{"formula": "SrY11Zn2S10", "sg": "P21/m", "xc": "r2SCAN meta-GGA", "bulk modulus B_0 [GPa]": 81}
{"formula": "Ca6Ni16Si7", "sg": "R3m", "xc": "r2SCAN meta-GGA", "bulk modulus B_0 [GPa]": 124}